Computed values

rev-vdW-DF2 gives the band of the wag of NH2 bonded to Ga (mixed with the rock of NH2 bonded to Ga; the highest in wavenumber of 3 such; 6 modes per cell) on GaN(0001) with NH2 and NH3 coadsorbed in a 3:1 ratio and occupying all top-layer Ga sites (computational cell 1.0 nm² in area) (remark: the slab has an unscreened polarization field) a harmonic freq. (intensity-weighted avg.) of 763 cm^-1.

rev-vdW-DF2 gives the band of the torsion of OH bonded to Si (the lower in wavenumber of 2 such; 2 modes per cell) at the reacting site after the step O-SiHCl2* + H2O → O-SiHCl(OH)* + HCl (earlier: SiHCl3 binds at O-H and loses Cl as HCl) on a-SiO2 with 4.1 surface OH sites per nm² (computational cell 1.5 nm² in area) (remark: such values missed their lab check in r2SCAN+rVV10; one small patch, and a learned potential made the glass; the product may have lower forms; less sure, as it couples to atoms that were held) a harmonic freq. (intensity-weighted avg.) of 587 cm^-1.

rev-vdW-DF2 predicts that the band of the antisymmetric deformation of SiH3 bonded to Si (mixed with the scissor of SiH2 bonded to C and Si; 2 modes per cell) at the reacting site after the step Si2H6(g) → Si2H5* + H* (at the two atoms of one dimer (bare Si and bare C)) on clean Si(001)-2×1 (2.4 nm² cell) (remark: the product may have lower forms) has a harmonic freq. (intensity-weighted avg.) of 889 cm^-1.

HSE06 at r2SCAN's lattice predicts that Mg on Si's site next to P on Si's site in β-Si3N4 (space group P63/m) (charge -1, C1 symmetry, local vibrational mode: the highest of 4 found about its light atoms, mostly of atoms other than the defect's P) (remark: further local modes may be missing) has a wave number within the harmonic approximation of 1221 cm^-1.

HSE06 at r2SCAN's lattice gives a defect pair of interstitial O and S at the C position in 4H-silicon carbide (4H polytype, charge 0, Cs symmetry, local vibrational mode: the highest of 2) (remark: the structure may be metastable in r2SCAN; may lie within the host's longitudinal optical band) a wave number within the harmonic approximation of 1003 cm^-1.

ωB97X-D3(BJ) gives gaseous ZrOCl2⁺ (doublet, cation of: dichlorooxozirconium) a harmonic vibrational frequency of mode 1 of 6 (ascending order) of 90 cm^-1, a harmonic vibrational frequency of mode 2 of 6 (ascending order) of 102 cm^-1, a harmonic vibrational frequency of mode 3 of 6 (ascending order) of 140 cm^-1, a harmonic vibrational frequency of mode 4 of 6 (ascending order) of 467 cm^-1, a harmonic vibrational frequency of mode 5 of 6 (ascending order) of 496 cm^-1 and a harmonic vibrational frequency of mode 6 of 6 (ascending order) of 716 cm^-1.

PBEsol at r2SCAN's lattice predicts that Ti on Hf's site next to interstitial O in monoclinic HfO2 (space group P21/c) (charge 0, at a 3-fold site of O, C1 symmetry, local vibrational mode: the only one, mainly a stretch of O-O) (remark: its lab check passed, but had no case like this) has a wave number within the harmonic approximation of 888 cm^-1.

rev-vdW-DF2 gives the band of the Mo-O stretch of O bonded to two Al and Mo (mixed with the skeletal bend at Al bonded to six O; one mode per cell) at the reacting site after the step O-H* + MoOCl4 → O-MoOCl3* + HCl on hydroxylated α-Al2O3(0001), with 15.3 bridging OH per nm² (1.4 nm² cell) (remark: such values missed their lab check in r2SCAN+rVV10; the product may have lower forms; less sure, as it couples to atoms that were held) a wave number (harmonic) of 725 cm^-1.

rev-vdW-DF2 predicts that the band of the antisymmetric Hf-Cl stretch of Cl bonded to Hf (2 modes per cell) at the reacting site after the step Ge-H* + HfCl4 → Ge-HfCl3* + HCl on Ge(111):H with one H on every atop site (computational cell 1.2 nm² in area) (remark: the product may have lower forms) has a harmonic freq. (intensity-weighted avg.) of 387 cm^-1.

rev-vdW-DF2 predicts that the band of the Ge-H stretch of GeH bonded to three Si (one mode per cell) at the reacting site after the step Si-H* + MoO2Cl2 → Si-MoO2Cl* + HCl on Si0.5Ge0.5(100)-(2×1), with one H on each dimer atom (1.2 nm² cell) (remark: one random arrangement of the alloy; the product may have lower forms) has a wave number (harmonic) of 2005 cm^-1.

r2SCAN+rVV10 predicts that the band of the rock of NH2 bonded to Al (mixed with the Al-N stretch of NH2 bonded to Al; 6 modes per cell) at the reacting site before the step N-H* + MoO2Cl2 → N-MoO2Cl* + HCl on AlN(10-10), with one NH2 on each top Al and one H on each top N (0.9 nm² cell) has a harmonic freq. (intensity-weighted avg.) of 730 cm^-1 and a harmonic frequency with H replaced by D of 548 cm^-1.

PBEsol at r2SCAN's lattice gives a defect pair of interstitial H and N at the Te position in zinc telluride (space group F-43m, no. 216) (charge 0, C3v symmetry, local vibrational mode: the 2nd highest of 5, a bend or wag of H across its bond to N, 2-fold degenerate) a harmonic frequency calculated in the 64-atom host supercell with one k-point of 853 cm^-1.